W(110) deposited on Al-terminated Ta2AlC(0001) was studied in r2SCAN+rVV10, where its reversible work per unit area to separate the interface into two free surfaces equals 4.40 J/m^2, its min(W_sep, 2γ_metal) equals 4.40 J/m^2, its contact angle equals 82.9 ° and its metal–substrate distance equals 2.24 Å.